Formula; Symmetry; Case; Theory; Remark; Initial-state Ga 2p BE shift vs. pristine bulk (one atom, 2.9 Å from defect center) [eV]; Ga 2p core-electron binding energy shift ΔCEBE referenced to defect-free bulk (initial-state model, mean of 2 atoms at a distance of 3.1 Å from the defect centre) [eV]; Initial-state Ga 2p BE shift vs. pristine bulk (one atom at 3.3 Å from the defect center, lower-valued of 2 distinct environments there) [eV]; Ga 2p BE shift vs. defect-free bulk in the initial-state approximation (single atom 3.3 Å from the defect centre, higher-valued of 2 environments at this distance) [eV]; Initial-state Ga 2p BE shift vs. pristine bulk (one atom, 3.4 Å from defect center) [eV]; Initial-state Ga 2p BE shift vs. pristine bulk (one atom at 3.6 Å from the defect center, lower-valued of 2 distinct environments there) [eV]
wurtzite GaN; P6₃mc, hexagonal; Zn_Ga–Fᵢ, charge 0; DFT (r2SCAN); such values missed their lab check, which had only other elements; -0.10; 0.26; -0.11; 0.24; -0.16; -0.11